Simulation summary

Ni2GaAl (space group P4/mmm) was studied in PET-OMAD-S (machine-learned potential), where its elastic stiffness constant C44 equals 98.60 GPa, its νH equals 0.368, its polycrystalline P-wave velocity equals 5.333 km/s, its speed of sound (shear waves, polycrystal) equals 2.434 km/s and its elastic Debye temperature θD equals 358.7 K.
argutite (germanium(IV) oxide) was studied in PBE0, where its calculated minimum direct band gap equals 4.415 eV. As measured, GeO2 (P42/mnm) has an optical gap of 5.35 eV (rutile, direct-allowed transition).
defect chalcopyrite zinc indium telluride was studied in PET-OMAD-S (machine-learned potential), where its volume per atom equals 32.7 Å3/atom.
AlIrO4 (space group Cmmm) was studied in r²SCAN, where its calculated bandgap energy equals 0.00 eV.
Ag3AuIn2 (space group Pm) was studied in SevenNet-l3i5 (machine-learned potential) (remark: without LO-TO splitting), where its maximum zone-center phonon frequency (no LO-TO splitting) equals 131 cm-1.
Within r²SCANh, ordered GaP0.4As0.4Sb0.2 (space group R3m) (at 3 GPa) is found to have a calculated minimum direct band gap of 0.818 eV.
Within HSE06, PdPtSn2 (space group Pmn21) is found to have a calculated bandgap energy of 0.00 eV.
H6NaOsSc (space group F-43m) was studied in LDA, where its electron effective mass equals 0.85 m_0.
BeZn4SeTe4 (space group Imm2) (+0.75% biaxial strain in the (001) plane) was studied in PET-OMAD-S+D3(BJ) (machine-learned potential), where its volume per atom equals 24.8 Å3/atom.
Within GFN1-xTB (tight binding), ordered Ga0.6Al0.4As (space group Imm2) is found to have a volume per atom of 23.1 Å3/atom.
MgIn2Se4 (magnesium indium selenide) (space group I-42m) was studied in GW (G0W0 from HSE06), where its calculated minimum direct band gap equals 2.419 eV.
Within MACE-MPA-0 (machine-learned potential), CGeLaPd (space group P4/nmm) is found to have an elastic stiffness constant C44 of 43.92 GPa, a νH of 0.284, a polycrystalline P-wave velocity of 4.366 km/s, a speed of sound (shear waves, polycrystal) of 2.398 km/s and an elastic Debye temperature θD of 300.8 K.
Within MACE-MPA-0 (machine-learned potential), AgCu2SbTe4 (space group I-42m) is found to have a volume per atom of 30.5 Å3/atom.
Ga2Al2AsSb3 (space group P3m1) (+2% biaxial strain in the (11-20) plane) was studied in PET-MAD-S 1.6 (machine-learned potential) (remark: without LO-TO splitting), where its maximum zone-center phonon frequency (no LO-TO splitting) equals 318 cm-1.
Cd5MgS6 (space group Cm) (-3.6% (010) biaxial strain) was studied in PBEsol (remark: doubtful), where its average electronic part of the relative permittivity equals 5.915 and its static refractive index n(0) averaged over directions equals 2.432.
Within r²SCAN, Au2SbTe (space group P-6m2) is found to have a volume per atom of 24.3 Å3/atom.